LaHS$_2$ [P2$_1$/m, no. 11], -1% uniaxial strain parallel to [100] by r2SCAN -> softest optical mode frequency at q = 0 (negative if unstable) 70.49 1/cm
B$_4$PAsSb$_2$ [Amm2, no. 38], +1.5% biaxial strain parallel to (010) by vdW-DF3-opt2 -> mean atomic volume 16 Å³ per atom
Sr$_3$Hf$_2$TiPt$_6$ [Cmmm, no. 65] by HSE06 -> formation energy from the elements -1.0 eV per atom
Bi3GaO [Pm-3m] by r2SCAN -> cell parameter a 4.966 Å, D$_{calc}$ 9.662 g/cm³, average nearest-neighbor distance ⟨d$_{NN}$⟩ 2.689 Å
ScCoRhSi$_2$ [I$\bar{4}$m2, no. 119] by r2SCAN -> DOS within ~0.2 eV of E$_F$ 0.421 states/eV per atom
InMnGaF6 [P312], +3% biaxial strain in the (0001) plane by PET-OMat-S (machine-learned potential) -> strain energy per atom 8.448 meV/atom, avg. in-plane stress (+ = tension) 2.607 GPa
KLi$_2$F$_3$ [Immm, no. 71], -1.6% biaxial strain parallel to (010) by r2SCAN (remark: without LO-TO splitting) -> highest-frequency Γ mode without LO–TO splitting 526 1/cm
calcite CaCO$_3$ [R$\bar{3}$c, no. 167], +0.75% biaxial strain parallel to (10$\bar{1}$0) by evGW0@r2SCAN -> computed smallest direct gap 8.743 eV
SrOF [C2/m, no. 12] by r2SCAN -> formation energy from the elements -3.2 eV per atom
MgSi$_2$ [R$\bar{3}$m, no. 166] by r2SCAN -> DOS within ~0.2 eV of E$_F$ 0.240 states/eV per atom, average v$_F$ 7.833 10⁵ m/s, direction-averaged Drude plasma frequency 4.754 eV, in-plane Drude plasma frequency 3.957 eV, intraband plasma energy for polarisation parallel to the c axis 6.040 eV, direction-averaged resistivity scaling figure of merit (ρ$_{0λ}$) 18.82 10⁻¹⁶ Ω m²
YNb2Ge2 [I4/mmm] by LDA -> formation energy from the elements -0.7 eV per atom
TiSn3S7Se [R3m] by PBEsol -> softest optical mode frequency at q = 0 (negative if unstable) -41.15 1/cm